Ca2Rb3Br6F (No. 139) by r2SCAN+rVV10 → theoretical smallest direct gap 4.93 eV
Al2SrGe2O8 (No. 147) by HSE06 → theoretical smallest direct gap 5.86 eV, theoretical fundamental gap including spin–orbit effects 5.73 eV
Na2USiO6 (P42/m) by HSE06 → theoretical smallest direct gap 4.23 eV, theoretical fundamental gap including spin–orbit effects 3.99 eV, theoretical smallest same-k valence-to-conduction gap with SOC 4.02 eV
ordered Hg0.5Cd0.5Se (No. 31) by r2SCAN+rVV10 → theoretical smallest direct gap 0.11 eV, theoretical fundamental gap including spin–orbit effects 0.00 eV
C16H22N2O5 (No. 1) by HSE06 → theoretical smallest direct gap 4.22 eV, theoretical fundamental gap including spin–orbit effects 4.15 eV
ErGdO2Se (No. 156) by HSE06 (remark: 4f levels left out) → theoretical smallest direct gap 3.29 eV
Sn2AlBa2F11 (No. 145) by r2SCAN → theoretical smallest direct gap 4.61 eV, theoretical fundamental gap including spin–orbit effects 4.59 eV
Cs3B12H12At (No. 166) by HSE06 → theoretical smallest direct gap 5.15 eV, theoretical fundamental gap including spin–orbit effects 4.38 eV, theoretical smallest same-k valence-to-conduction gap with SOC 4.38 eV
C7H8ClNO (No. 14) by HSE06 → theoretical smallest direct gap 3.47 eV, theoretical fundamental gap including spin–orbit effects 3.45 eV
BiCsO3 (No. 148) by HSE06 → theoretical smallest direct gap 2.55 eV, theoretical fundamental gap including spin–orbit effects 2.44 eV, theoretical smallest same-k valence-to-conduction gap with SOC 2.57 eV
AuBS2 (C2/c) by HSE06 → theoretical smallest direct gap 2.63 eV, theoretical fundamental gap including spin–orbit effects 2.18 eV, theoretical smallest same-k valence-to-conduction gap with SOC 2.52 eV
VTlLi2Se4 (No. 121) by HSE06 → theoretical smallest direct gap 1.45 eV, theoretical fundamental gap including spin–orbit effects 1.42 eV, theoretical smallest same-k valence-to-conduction gap with SOC 1.42 eV
MnHgS2 (No. 166) by r2SCAN → theoretical smallest direct gap 0.28 eV, theoretical fundamental gap including spin–orbit effects 0.16 eV
Ag2BiAsSe4 (Imma) by HSE06 → theoretical smallest direct gap 1.28 eV, theoretical fundamental gap including spin–orbit effects 0.23 eV, theoretical smallest same-k valence-to-conduction gap with SOC 1.18 eV
Na3Ca2OsO6 (C2/m) by r2SCAN → theoretical smallest direct gap 1.71 eV, theoretical fundamental gap including spin–orbit effects 1.44 eV
ScCuOSe (No. 17) by HSE06 → theoretical smallest direct gap 2.08 eV, theoretical fundamental gap including spin–orbit effects 2.06 eV
MnTlKF6 (No. 163) by r2SCAN+U → theoretical smallest direct gap 1.60 eV, theoretical fundamental gap including spin–orbit effects 1.60 eV
PaLuSr2O6 (No. 14) by HSE06 → theoretical smallest direct gap 5.45 eV, theoretical fundamental gap including spin–orbit effects 5.12 eV, theoretical smallest same-k valence-to-conduction gap with SOC 5.20 eV
AuBi3O6 (No. 36) by HSE06 → theoretical smallest direct gap 2.86 eV, theoretical fundamental gap including spin–orbit effects 2.73 eV, theoretical smallest same-k valence-to-conduction gap with SOC 2.79 eV
CsRbGd2O4 (P-6m2) by r2SCAN → theoretical smallest direct gap 3.46 eV
Cu2Cs3Cl7 (No. 68) by HSE06 → theoretical smallest direct gap 2.60 eV
arsenic monosulfide (No. 12) by HSE06 → theoretical smallest direct gap 1.07 eV, theoretical fundamental gap including spin–orbit effects 0.90 eV; vs experiment: AsS (realgar, P21/c): band gap 2.5 eV
C13H9BrOS (No. 4) by HSE06 → theoretical smallest direct gap 3.25 eV, theoretical fundamental gap including spin–orbit effects 2.93 eV
cobalt(II) fluoride (No. 60) by HSE06 → theoretical smallest direct gap 5.10 eV
IrCoF6 (No. 148) by r2SCAN+U → theoretical smallest direct gap 0.56 eV
Y6TcO12 (R-3) by r2SCAN → theoretical smallest direct gap 0.36 eV
Cs3O3N (No. 108) by HSE06 → theoretical smallest direct gap 1.27 eV, theoretical fundamental gap including spin–orbit effects 1.24 eV, theoretical smallest same-k valence-to-conduction gap with SOC 1.26 eV
Cd2SrF6 (No. 162) by HSE06 → theoretical smallest direct gap 6.47 eV, theoretical fundamental gap including spin–orbit effects 6.15 eV
GdAg2InO4 (P-3m1) by HSE06 → theoretical smallest direct gap 2.02 eV
ScY3S6 (No. 11) by r2SCAN → theoretical smallest direct gap 1.33 eV
RbTlSe2O8 (No. 148) by HSE06 → theoretical smallest direct gap 3.96 eV, theoretical fundamental gap including spin–orbit effects 3.81 eV, theoretical smallest same-k valence-to-conduction gap with SOC 3.96 eV
Cu2ZnIn2S5 (Cm) by HSE06 → theoretical smallest direct gap 1.16 eV, theoretical fundamental gap including spin–orbit effects 1.15 eV